| Compound | System | Functional | Remark | Activation barrier (from the adsorbed state) [eV] |
|---|---|---|---|---|
| amorphous HfO2 with no terminating surface groups | reaction HfCp(NMe2)3 → Hf(C5H5)(NMe2)2* + NMe2* (HfCp(NMe2)3 = (cyclopentadienyl)tris(dimethylamido)hafnium), A = 1.19 nm² per cell | ωB97M-V//r2SCAN+rVV10 | r2SCAN+rVV10 missed its lab check on barriers; crowded by its periodic images; one patch of a glass that a learned potential made | 0.24 |